tetragonal BaIrGe3 [I4mm, No. 107] / isotropic Eliashberg theory in r²SCAN / isotropic Migdal–Eliashberg critical temperature 0.2 K
cubic Fe2Pd [Fd-3m, No. 227] / r2SCAN meta-GGA / mean atomic volume 13.1 Å³/atom